Calculations on FSZn [C2, no. 5] with DFT-PBEsol yield a highest zone-centre vibration of the computed cell of 506.7 cm⁻¹.

With r2SCANh, we obtain for hawleyite (cadmium(II) sulfide) (shear strain of +3% between the [110] and [001] directions) a computed band gap of 2.05 eV. In experiments on unstrained CdS (zincblende, F-43m), the band gap is 2.53 eV (300 K, direct).